First-principles data

initially bare TiN(100), then modified (added H: 1.4 per nm²), recoil ejection of TiH from the surface, kick along the outward normal to the group TiH as a whole, which has 5 Ti-N bonds to the surface and whose Ti lies 1.75 Å below the highest atom, 0.71 nm² cell at 0 K by r2SCAN molecular dynamics (remark: not checked against measurements) → estimated final outward KE of escaped TiH following a recoil of 8.95 eV 0.08 eV, estimated final outward KE of escaped TiH following a recoil of 9.442 eV 0.58 eV, estimated final outward KE of escaped TiH following a recoil of 12.24 eV 3.30 eV